DFT results

crystal; symmetry; system; functional; remark; nearest-neighbour F–Ce distance, charge state +3 [Å]; nearest-neighbour F–Ce distance, charge state +1 [Å]
ceria (CeO2); Fm-3m; interstitial F; DFT-HSE06; the guest may have taken a host atom's site; 2.42; 2.31